DFT results

HSE06 predicts that ErMnCo4 (F-43m) has a computed band-gap energy of 0.00 eV.